Simulation summary

1. Ni2MnSe4 [C2/m]: DFT-r2SCAN stiffness matrix element C44 35.2 GPa, stiffness matrix element C55 28.6 GPa, stiffness matrix element C66 23.9 GPa, stiffness matrix element C15 -5.7 GPa, stiffness matrix element C25 -1.2 GPa, stiffness matrix element C35 -6.0 GPa
2. Gd2Co3Zn14 [R-3m]: DFT-r2SCAN modulus of rigidity 55.8 GPa, Young modulus 141 GPa, lateral contraction ratio ν 0.27, density 8.21 g/cm³, bulk modulus (K) 101 GPa, elastic anisotropy index Aᵁ 0.14
3. CaNiIO6 [P312]: DFT-r2SCAN absolute value of the spin moment μS at the Ni site (SOC included) 0.85 Bohr magnetons, total spin magnetic moment with spin-orbit coupling 1.00 μB per formula unit
4. Pd3AuB [Pm-3m]: DFT-r2SCAN cell volume per atom 14.4 Å³ per atom